## Ga13 Nb5 in Cmmm
PBEsol results
average linear CTE at 300 K from full quasi-harmonic PBEsol calculations: 11.3 10⁻⁶/K
fraction of the positive thermal expansion canceled by negative-Grüneisen modes at 300 K (PBEsol): 0.0 %
bulk modulus at 0 K times the square of the mean linear thermal expansion coefficient at 300 K (PBEsol): 15.4 J/(m³ K²)